First-principles data

hybrid DFT (HSE06) predicts that NiW4Ta5 (P4/mmm) has an enthalpy of formation of -0.08 eV/atom.
AM05 gives CaNi2AlGa (I-4m2) (remark: doubtful: it includes the strain energy of another functional's geometry) an enthalpy of formation of -0.33 eV/atom.
DFT (r2SCAN) predicts that AlPtMn6 (Pm-3) has an enthalpy of formation of -0.12 eV/atom.
PET-OMat-S (machine-learned potential) predicts that Pt3W (Pm-3n) has an enthalpy of formation of -0.13 eV/atom.
PET-OMAD-S (machine-learned potential) predicts that Cd4Mg2SeTe5 (Cm) has an enthalpy of formation of -0.57 eV/atom.
DFT-PBEsol predicts that Zn2Ge (Fm-3m) has an enthalpy of formation of 0.09 eV/atom.
MACE-MPA-0 (machine-learned potential) predicts that CaMgO4 (P-1) (P-1 order with 58% unlike pairs) has an enthalpy of formation of -1.95 eV/atom.
optB88-vdW predicts that Zr5TaSi4 (P4/m) (remark: doubtful: it includes the strain energy of another functional's geometry) has an enthalpy of formation of -0.81 eV/atom.
hybrid DFT (HSE06) predicts that SnSc4C2Se (P-6m2) (remark: doubtful: it includes the strain energy of another functional's geometry) has an enthalpy of formation of -1.09 eV/atom.
PET-MAD-S 1.6 (machine-learned potential) predicts that TaLaP2 (R-3m) has an enthalpy of formation of -1.17 eV/atom.
rev-vdW-DF2 predicts that HIrS2 (Pmn21) has an enthalpy of formation of -0.34 eV/atom.
r2SCAN+rVV10 predicts that BaCaO2 (P4/mmm) has an enthalpy of formation of -2.85 eV/atom.
DFT-PBEsol gives CuAlBaS3 (Cmcm) an enthalpy of formation of -1.21 eV/atom.
SCAN gives Ni2B (dinickel boride) (P63/mmc) (remark: doubtful: it includes the strain energy of another functional's geometry) an enthalpy of formation of -0.08 eV/atom. As measured, Ni2B (tetragonal, I4/mcm) has a formation enthalpy of -63.8 kJ/mol (298 K).
SevenNet-0 (machine-learned potential) gives AsSO (I4/mmm) an enthalpy of formation of -0.28 eV/atom.
DFT-PBEsol predicts that VHfTi2N4 (R3m) has an enthalpy of formation of -1.73 eV/atom.
r2SCAN+D3(BJ) predicts that Ce2GeBr2 (P-3m1) has an enthalpy of formation of -1.65 eV/atom.
BEEF-vdW gives Pb3MnO8 (R-3m) (remark: doubtful: it relaxed to a cell whose proportions differ from the given one's by over 8%) an enthalpy of formation of -0.92 eV/atom.
DFT (LDA) gives Ag2GeS3 (Cmc21) (remark: doubtful: it includes the strain energy of another functional's geometry) an enthalpy of formation of -0.26 eV/atom. In the lab, it shows a formation enthalpy of -198 kJ/mol (298 K, EMF).
OFR2 predicts that Pt2Ni3Co5 (Amm2) (remark: doubtful: it includes the strain energy of another functional's geometry) has an enthalpy of formation of -0.01 eV/atom.
DFT-PBEsol predicts that CoRh4Mo3 (Cmm2) has an enthalpy of formation of -0.05 eV/atom.
PET-OMat-S (machine-learned potential) predicts that Sn3AgAu4La2 (P-4m2) has an enthalpy of formation of -0.59 eV/atom.
DFT-PBEsol gives Bi2GeTe4 (I-4m2) an enthalpy of formation of -0.05 eV/atom. When Bi2GeTe4 (R-3m) is measured, the formation enthalpy is -114 kJ/mol.
WC predicts that RuPdGe2Si2 (R-3m) (remark: doubtful: it includes the strain energy of another functional's geometry) has an enthalpy of formation of -0.20 eV/atom.
hybrid DFT (HSE06) gives Pb5Ge3O8 (Cm) an enthalpy of formation of -1.09 eV/atom.
PET-OMat-S (machine-learned potential) gives Al4CuNi2 (C2/m) an enthalpy of formation of -0.27 eV/atom.
DFT (LDA) predicts that CdLa2S4 (Fd-3m) (remark: doubtful: it includes the strain energy of another functional's geometry) has an enthalpy of formation of -1.68 eV/atom.
hybrid DFT (HSE06) gives FeCaSrRaO6 (F-43m) (remark: doubtful: it includes the strain energy of another functional's geometry) an enthalpy of formation of -1.99 eV/atom.
r2SCAN+rVV10 gives Sn2ZrSSe5 (P3m1) an enthalpy of formation of -0.87 eV/atom.
MS0 gives AuRu3Hf8 (P4/mmm) an enthalpy of formation of -0.53 eV/atom.
hybrid DFT (HSE06) predicts that Al4InN2P3 (R3m) has an enthalpy of formation of -0.57 eV/atom.
optB88-vdW gives C10H8N2O2Te (P-1) (remark: doubtful: it includes the strain energy of another functional's geometry) an enthalpy of formation of -0.07 eV/atom.